DFT results

crystal  symmetry  method  mean atomic volume [Å3/atom]
monoclinic Na₂AuCoO₄  Pm, monoclinic  GGA-PBEsol  14.0
tetragonal Ca₄SbAsBr₂  I-4m2, tetragonal  r²SCAN  30.0